{"compound": "Al4Ga2PtY", "space_group": "P4/mmm", "method": "r²SCAN", "Bader volume averaged over Y sites [Å3]": 17.1, "Bader volume averaged over Pt sites [Å3]": 38.8, "Bader volume averaged over Ga sites [Å3]": 28.1, "Bader volume averaged over Al sites [Å3]": 8.3}
{"compound": "OsFe2Sr3O9", "space_group": "P-3m1", "method": "r2SCAN+U", "Bader volume averaged over Sr sites [Å3]": 15.8, "Bader volume averaged over Fe sites [Å3]": 7.2, "Bader volume averaged over Os sites [Å3]": 9.6, "Bader volume averaged over O sites [Å3]": 12.4}
{"compound": "NpRbF5", "space_group": "C2/c", "method": "r²SCAN", "formation energy from the elements [eV per atom]": -3.70}
{"compound": "Pt2Pd2Fe", "space_group": "I4/mmm", "method": "r²SCAN", "D(E_F) [per eV per atom]": 0.81}
{"compound": "V2CsTeO8", "space_group": "P-3", "method": "r²SCAN", "V 3d projected DOS at the Fermi level (states/eV per V atom)": 0.74, "Te 5s projected DOS at the Fermi level (states/eV per Te atom)": 0.87, "Te 5p projected DOS at the Fermi level (states/eV per Te atom)": 0.008, "O 2p projected DOS at the Fermi level (states/eV per O atom)": 0.17}
{"compound": "ZrRuIr2", "space_group": "P4/mmm", "method": "r²SCAN", "Zr 4d projected DOS at the Fermi level (states/eV per Zr atom)": 0.61, "Ru 4d projected DOS at the Fermi level (states/eV per Ru atom)": 1.33, "Ir 5d projected DOS at the Fermi level (states/eV per Ir atom)": 0.76}
{"compound": "Au5AgGe", "space_group": "P4/mmm", "method": "r²SCAN", "absorption cross section per unit volume of a small sphere in water from 400 to 700 nm [μm²/μm³]": 23, "absorption cross section per unit volume of a small sphere in water from 700 to 1350 nm [μm²/μm³]": 3.2}
{"compound": "Ba6Zn2P", "space_group": "P21/c", "method": "r²SCAN", "net magnetic moment μ [Bohr magnetons per atom]": 0.08}
{"compound": "GaMnIO6", "space_group": "P-31c", "method": "r2SCAN shifted to the HSE06 gap", "refractive index at 589 nm (E ⊥ c)": 2.02, "refractive index along the c axis at 589 nm": 1.98}
{"compound": "Ba2NCl", "space_group": "R-3m", "method": "r2SCAN+rVV10", "bulk-to-shear modulus ratio": 2.22, "longitudinal wave velocity [km/s]": 3.91, "shear wave velocity [km/s]": 2.07, "average speed of sound [km/s]": 2.32, "Debye temperature [K]": 229, "κ_L,min [W/m·K]": 0.50}
{"compound": "Nb5Ge3", "space_group": "I4/mcm", "method": "r²SCAN", "Re(ε) at 633 nm": 2.5, "absorptive part ε_2 of the complex permittivity for 633 nm light": 25}
{"compound": "Ba2MgIn6", "space_group": "P-3m1", "method": "r²SCAN", "V/N [Å^3/atom]": 29.8}
{"compound": "Cs2CuCl2F4", "space_group": "I4/mmm", "method": "r²SCAN", "computed E_g^dir [eV]": 1.06}
{"compound": "Mo3V4Nb2", "space_group": "C2/m", "method": "r²SCAN", "net magnetic moment μ [Bohr magnetons per atom]": 0.18}
{"compound": "PdRu", "space_group": "P4/nmm", "method": "r²SCAN", "bulk modulus K [GPa]": 236}
{"compound": "WTi2Sc", "space_group": "P4/mmm", "method": "r²SCAN", "reflectivity for light of wavelength 450 nm [%]": 51, "reflectivity for light of wavelength 550 nm [%]": 51, "reflectivity for light of wavelength 633 nm [%]": 50, "reflectivity for light of wavelength 650 nm [%]": 50}
{"compound": "GaMgYS4", "space_group": "Imma", "method": "r²SCAN", "V/N [Å^3/atom]": 21.6}
{"compound": "Sn2CrTi6", "space_group": "P-62m", "method": "r²SCAN", "plasma frequency [eV]": 1.71, "rms Fermi velocity ⟨v_F²⟩^(1/2) [×10⁵ m/s]": 2.22, "resistivity–mean free path product (ρλ) [×10⁻¹⁶ Ω m²]": 39.7, "lowest free-carrier plasma energy [eV]": 1.24, "plasma frequency along the direction where it is highest [eV]": 2.38, "ρλ product along the best axis [×10⁻¹⁶ Ω m²]": 23.5}
{"compound": "V2Si2O7", "space_group": "P-1", "method": "r2SCAN+U", "bulk-to-shear modulus ratio": 2.18, "longitudinal wave velocity [km/s]": 8.65, "shear wave velocity [km/s]": 4.61, "average speed of sound [km/s]": 5.15, "Debye temperature [K]": 694, "κ_L,min [W/m·K]": 2.0}
{"compound": "Sn4Pd3RhBa2", "space_group": "P-4m2", "method": "r²SCAN", "first-neighbor distance r(Pd–Sn) [Å]": 2.67, "first-neighbor distance r(Rh–Sn) [Å]": 2.67, "first-neighbor distance r(Ba–Rh) [Å]": 3.57}
{"compound": "NiTeF2", "space_group": "R-3m", "method": "r2SCAN+U+rVV10", "m(Ni) [μB]": 1.75, "m(F) [μB]": 0.09}
{"compound": "In2PdZr", "space_group": "Cmcm", "method": "r²SCAN", "plasma frequency [eV]": 3.43, "rms Fermi velocity ⟨v_F²⟩^(1/2) [×10⁵ m/s]": 3.74, "resistivity–mean free path product (ρλ) [×10⁻¹⁶ Ω m²]": 18.6, "lowest free-carrier plasma energy [eV]": 2.91, "plasma frequency along the direction where it is highest [eV]": 3.86, "ρλ product along the best axis [×10⁻¹⁶ Ω m²]": 14.6}
{"compound": "Mo3VNb4", "space_group": "Pmmm", "method": "r²SCAN", "plasma frequency [eV]": 5.28, "rms Fermi velocity ⟨v_F²⟩^(1/2) [×10⁵ m/s]": 4.77, "resistivity–mean free path product (ρλ) [×10⁻¹⁶ Ω m²]": 9.33, "lowest free-carrier plasma energy [eV]": 4.20, "plasma frequency along the direction where it is highest [eV]": 6.20, "ρλ product along the best axis [×10⁻¹⁶ Ω m²]": 7.05}
{"compound": "Mn2Ba3O6", "space_group": "I4/mmm", "method": "r2SCAN+U", "Ba 5d projected DOS at the Fermi level (states/eV per Ba atom)": 0.012, "Mn 3d projected DOS at the Fermi level (states/eV per Mn atom)": 0.29, "O 2p projected DOS at the Fermi level (states/eV per O atom)": 0.16}